First-principles data

1. monoclinic Tl2CaTa2O7 (space group C2/m): r2SCAN+rVV10 shifted to the HSE06 gap principal refractive index at 589 nm (43° from a) 2.29, refractive index for 589 nm light polarised parallel to the b-axis 2.33, refractive index at 589 nm at 33° to the c axis 2.40